1. amorphous Zn2SiO4, reaction Zn-O + CH3OH → Zn-OCH3 + H-O of one molecule with one Zn-O bond, at one 2.01 Å bond picked as typical, with the attacked Zn bonded to 4 O, and the leaving O to 1 Si and 3 Zn at angles of 95°, 123° and 135° to the bond, in the product: r2SCAN+rVV10 (remark: a learned potential made the glass; other bonds change too) Bader charge on the attacked Zn atom 1.32 e, net atomic charge of the leaving O from Bader analysis -1.50 e, partial charge (Bader) on the molecule's O -1.20 e, net Bader charge on the transferring H 0.68 e